{"formula": "Mo2IrCo5", "sg": "Amm2", "xc": "DFT-r2SCAN", "remark": "doubtful: two programs disagree under PBEsol", "refractive index at 589 nm": 5.644, "k at 589 nm": 5.099, "k at 193 nm": 2.420}